Simulation summary

## pristine α-Al2O3(0001), surface Al atom (bonded to 3 O, and to F of the adsorbate; 0.2 Å above the adsorbate-free surface's top heavy atom) beside intact adsorbed CF4, adsorbed at an areal density of 0.73/nm²
r2SCAN+rVV10 results
Al-O bond distance: 1.70 Å
aluminum–fluorine bond distance to the adsorbate: 2.05 Å